Computed values

formula & space group & theory & calculated largest energy gap near the Fermi level [eV] & calculated electronic gap between occupied and empty levels [eV] & maximum local spin moment [Bohr magnetons] \\
\hline
CdCoC2O6 & R-3 & DFT-HSE06 & 4.474 & 4.474 & 2.731 \\